| Crystal | Space group | System | Theory | Remark | Highest optical phonon frequency at Γ [cm⁻¹] |
|---|---|---|---|---|---|
| Pb₄SSe₂Te | R3m, No. 160 | at 4 GPa | PBEsol | without LO-TO splitting | 213 |
| CsScS2 | P63/mmc | -3% uniaxial strain along [1-100] | r2SCAN | without LO-TO splitting | 372 |
| InGa₇Se₆S₂ | P3m1, No. 156 | at 0.5 GPa | rVV10 | without LO-TO splitting | 306 |
| Sc₂CuAgSe₄ | Cm, No. 8 | at 3 GPa | r2SCAN | without LO-TO splitting | 289 |
| 1T-niobium(IV) selenide | - | [11̄00] axis strained uniaxially by +0.75% | r2SCAN+D3(BJ) | without LO-TO splitting | 309 |
| TaMnIrAl | F4̄3m, No. 216 | uniaxial ε_[111] = +1.5%, ε_⊥ = 0 | PBEsol | without LO-TO splitting | 314 |
| Li₂MgGeSe₃S | P1, No. 1 | - | PBEsol | without LO-TO splitting | 390 |
| AuCuGa₄ | P4/mmm, No. 123 | - | PET-OMat-S (machine-learned potential) | without LO-TO splitting | 200 |
| In₂Ga₄NP₄As | P1, No. 1 | -1% biaxial strain parallel to (100) | r2SCAN | without LO-TO splitting | 554 |
| MgScZr₂ | Pmm2, No. 25 | - | SevenNet-l3i5 (machine-learned potential) | without LO-TO splitting | 222 |
| V₇Re | I4/mmm, No. 139 | - | PET-OMat-S (machine-learned potential) | without LO-TO splitting | 289 |
| TiPt₂In | Fm3̄m, No. 225 | - | LDA | without LO-TO splitting | 185 |